First-principles data

Ga-Zn-O in the amorphous phase (Ga:Zn at. ratio 5:1), Ga atom (bonded to 4 O at 1.82 to 1.89 Å) (the higher in coupling of 2 such), defect-free quenched configuration #7 by LAK on r2SCAN geometries (remark: such values missed their lab check; a learned potential made the glass) -> ⁷¹Ga quadrupole coupling constant (C_Q) 18.9 MHz
In-Zn-O in the amorphous phase (In:Zn at. ratio 1:2), In atom (bonded to 6 O; 3.96 Å from the defect) at an O vacancy (charge +2; the missing O was bonded to 2 In and 2 Zn; nearest metals Zn at 2.2 Å, Zn at 2.7 Å, In at 2.8 Å, In at 3.0 Å and Zn at 3.1 Å) by r²SCAN (remark: not checked against measurements; a learned potential made the glass; without the cell's charged background, about 0.2 eV higher per unit of positive charge; with the core hole its sign may differ) -> initial-state contribution to the In 1s binding energy shift from the average over In atoms in the defect-free film 0.25 eV, initial-state contribution to the In 1s binding energy shift, referenced to the same atom with no defect present 0.27 eV